Simulation summary

| Compound | System | Functional | Force pulling the H back (at 2.14 fs) [eV/Å] | Force pulling the H back (at 4.97 fs) [eV/Å] | Force pulling the H back (at 9.25 fs) [eV/Å] | Force pulling the H back (at 15.4 fs) [eV/Å] |
|---|---|---|---|---|---|---|
| pristine Si(100) in the p(2×2) buckled-dimer reconstruction after an uptake of 3.4 HF nm⁻² | recoil ejection of H from the surface, 3.698 eV H recoil perpendicular to and away from the surface, site 0.08 Å below the outermost atom, 1 H–Si surface bond, cell area 1.18 nm², 0 K, one run | r²SCAN molecular dynamics | 2.96 | 2.45 | 0.78 | 0.31 |